Formula & System & Functional & Remark & Result \\
\hline
hydroxylated monoclinic HfO$_2$(001) (bridging OH density 7.6 nm⁻²) & band of the O-H stretch of hydrogen-bonded OH bonded to two Hf (the lower in wavenumber of 2 such; one mode per cell) at the reacting site after the step O-H* + (O)2HfCl2* → (O)3HfCl* + HCl (earlier: HfCl4 binds at O-H and loses Cl as HCl, then the grafted group loses Cl as HCl to another O-H; one surface proton had also moved), computational cell 1.1 nm² in area & r²SCAN+rVV10 & such values missed their lab check in r2SCAN+rVV10; the product may have lower forms & harmonic wavenumber 2902 cm-1; harmonic wavenumber with D in place of H 2118 cm-1 \\
bare Ir(111) & band of the antisymmetric Si-F stretch of F bonded to Si (the higher in wavenumber of 2 such; one mode per cell) at the reacting site before the step F* + SiF3* → SiF4 (earlier: SiF4 dissociates at its bond to F), 1.0 nm² cell & r²SCAN+rVV10 & such values missed their lab check in r2SCAN+rVV10 & harmonic wavenumber 936 cm-1 \\